* amorphous InGaZnO₄ quenched at 3 K/ps, In atom (bonded to 5 O; to 6 O without the defect; 2.51 Å from the defect) at an O vacancy (charge +2; the missing O was bonded to 1 In, 1 Ga and 2 Zn; nearest metals Zn at 2.2 Å, In at 2.5 Å, Ga at 2.7 Å, Zn at 3.0 Å and In at 3.5 Å): HSE06 on r²SCAN geometries (remark: such values missed their lab check, which had only other elements; a learned potential made the glass; includes a lasting rearrangement of the glass) C_Q(¹¹⁵In) -367 MHz